According to PBEsol on HSE06 geometries, the Nb_Sn-Al_Sn complex in tetragonal rutile SnO2 (charge +1, spin 1/2, about Cs symmetry, nucleus: Sn with 6 O at 2.03 to 2.25 Å, 2.25 Å from the atom with the most spin) (remark: the isotropic part lacks core polarization) has a ¹¹⁹Sn isotropic hyperfine parameter of 128 MHz and an anisotropic ¹¹⁹Sn hyperfine coupling constant b (A∥ = a + 2b) of 3.85 MHz.